Q: What does PET-OMat-S (machine-learned potential) give for tetragonal BeCaO₂ in I4̄2d, No. 122?
A: The bulk modulus is 117 GPa.

Task: estimate the SevenNet-l3i5 (machine-learned potential) result for trigonal GeO₆TaY in P3̄1m, No. 162.
Answer: bulk modulus 136 GPa

Task: estimate the DFT-PBEsol result for orthorhombic TiV₂W in Immm, No. 71.
Answer: bulk modulus 193 GPa

Task: estimate the MACE-MPA-0 (machine-learned potential) result for trigonal Ge₄SSn₂Te₅ in P3m1, No. 156.
Answer: bulk modulus 29 GPa

Q: What does optB88-vdW give for rhombohedral BaClPSr in R3m, No. 160?
A: The bulk modulus is 35 GPa.

Q: What does DFT-r2SCAN give for cubic AsCoPt in F4̄3m, No. 216 (remark: doubtful: the cells may be in different spin or electronic states, so their differences needn't come from the stated change)?
A: The bulk modulus is 140 GPa.

Q: What does MACE-MPA-0 (machine-learned potential) give for tetragonal Cu₂LiSbSe₄ in I4̄2m, No. 121?
A: The bulk modulus is 39 GPa.

Q: What does DFT-PBEsol give for monoclinic CsHMoO₉Sb₂ in P2₁/c, No. 14?
A: The bulk modulus is 33 GPa.

Q: What does SevenNet-l3i5 (machine-learned potential) give for rhombohedral Cr₂HfN₄V in R3m, No. 160?
A: The bulk modulus is 313 GPa.

Q: What does PET-OMat-S (machine-learned potential) give for rhombohedral Pb₃Te₅Zn₂ in R3̄m, No. 166?
A: The bulk modulus is 41 GPa.

Q: What does MACE-MPA-0 (machine-learned potential) give for trigonal Al₂CuPt₃ in P3m1, No. 156 (on the lattice of Ni3CuAl2)?
A: The bulk modulus is 460 GPa.

Task: estimate the MACE-MPA-0 (machine-learned potential) result for YZrPt6 in P4/mmm.
Answer: bulk modulus 210 GPa

Task: estimate the DFT-PBEsol result for trigonal Nb₂O₉Pb₃Ti in P3̄m1, No. 164.
Answer: bulk modulus 188 GPa

Q: What does PET-OMat-S (machine-learned potential) give for Sc4AgNi2Cd in R-3m?
A: The bulk modulus is 85 GPa.

Q: What does SevenNet-l3i5 (machine-learned potential) give for cubic CaCoZn₃ in Pm3̄m, No. 221?
A: The bulk modulus is 65 GPa.

Q: What does MACE-MPA-0 (machine-learned potential) give for orthorhombic AlNV₃ in Cmcm, No. 63?
A: The bulk modulus is 206 GPa.